DFT results

r²SCAN+rVV10 predicts that BiCo2Ho5 in I4/mcm, no. 140 has an elongation of the crystal's equilibrium form of 1, a Wulff shape flatness of 1.2, a fractional area of the dominant set of symmetry-equivalent faces on the Wulff polyhedron of 29 %, a weighted surface energy γ̄ (Wulff shape) of 1.15 J/m^2, a formation energy E_f of 5 nm NPs of -0.139 eV/atom and an equilibrium crystal shape (ECS) sphericity Ψ of 0.95.

the study of adsorption in HSE06 (starting from r²SCAN's structures) predicts that the (001) zirconium silicon sulfide surface in P4/nmm, no. 129 (slab: large) has a nitrogen adsorption energy calculated with the HSE06 hybrid functional of 1.73 eV.